bare Ru(0001) slab, reaction [C4H9S]* + SiH(NMe2)3 → NMe2* + [C4H9S]SiH(NMe2)2 (SiH(NMe2)3 = tris(dimethylamino)silane) at a full inhibitor layer of butanethiol (bound by BuSH → C4H9S* + ½ H2; 5.7 per nm²), less one molecule per cell,, at a gas pressure of 10 Pa, in a 1.57 nm² simulation cell by transition-state theory on r2SCAN+rVV10 (remark: not checked against measurements; from a constrained structure, not a true saddle; the final products' energy is unknown; with estimated vibrations) -> common logarithm of the net per-site reaction rate in s⁻¹ at 150 °C, competition from other reactions ignored -50.8, common logarithm of the net per-site reaction rate in s⁻¹ at 250 °C, competition from other reactions ignored -41.8, common logarithm of the net per-site reaction rate in s⁻¹ at 350 °C, competition from other reactions ignored -35.7
bare TiN(100), reaction [C4H9S]* + GaCl3 → Cl* + [C4H9S]GaCl2 at a full inhibitor layer of butanethiol (bound by BuSH → C4H9S* + ½ H2; 5.6 per nm²), less one molecule per cell,, 1.78 nm² cell, gas at 10 Pa by transition-state theory on r2SCAN+rVV10 (remark: not checked against measurements; from a constrained structure, not a true saddle; the reference layer relaxed to a lower form; the top may be a constrained point on the way into the layer; with estimated vibrations) -> Arrhenius activation energy at 250 °C, relative to the adsorbed state 0.59 eV, lg(A/s⁻¹) for the forward reaction of the adsorbed reactant, T = 250 °C 12.1, log10 k_fwd (k_fwd in s⁻¹, adsorbed reactant) at 250 °C 6.4, base-10 logarithm of the reactive sticking coefficient, 250 °C -5.9